DFT results

Cs₂InScS₄ [P3̄m1, No. 164]
functional: PET-MAD-S 1.6 (machine-learned potential)
remark: without LO-TO splitting
highest-frequency Γ mode without LO–TO splitting: 341 cm-1

HfWSi₂C₄ [P3m1, No. 156]
functional: GGA-PBEsol
formation energy: 0.10 eV/atom

ordered Si₀.₅Ge₀.₅ [P6̄m2, No. 187]
functional: GGA-PBEsol
volume per atom: 21.2 Å³ per atom

Ba₂Cu [I4/mmm, No. 139], at the lattice parameters of Ba₂Ag
functional: HISS
lowest zone-centre optic mode frequency (negative when imaginary): 42.84 cm-1

Al₃Te₂Se [C2/m, No. 12]
functional: HISS
remark: doubtful: the cell and its end members may not have kept one structure
ΔH_mix relative to AlTe (Fm3̄m) and AlSe (Fm3̄m): 12.80 meV/atom

ZrTi₂Se₆ [P3̄m1, No. 164], -1.2% uniaxial strain parallel to [11̄00]
functional: rVV10
electronic DOS in a window of about ±0.2 eV centered on the Fermi energy: 0.281 states/eV per atom
strain-induced change in total energy: 0.982 meV/atom
σ (uniaxial, tension positive): -1.126 GPa

Cd3HgTl4Cl4 [I-42m]
functional: GGA-PBEsol
volume per atom: 27.8 Å³ per atom

MgBeZn2Te4 [R3m], -2.4% biaxial strain in the (10-10) plane
functional: HISS
lowest zone-centre optic mode frequency (negative when imaginary): 32.83 cm-1

Pt3Si2 [P-3m1]
functional: PET-OMAD-S (machine-learned potential)
lowest zone-centre optic mode frequency (negative when imaginary): 57.60 cm-1

InAl₂PAs₂ [Cm, No. 8]
functional: HISS
theoretical lowest direct bandgap: 2.235 eV

LiInGe₂O₆ [R3, No. 146]
functional: SevenNet-0 (machine-learned potential)
remark: without LO-TO splitting
highest-frequency Γ mode without LO–TO splitting: 685 cm-1

Pb₂ZnO₃ [Immm, No. 71]
functional: r²SCAN
volume per atom: 15.5 Å³ per atom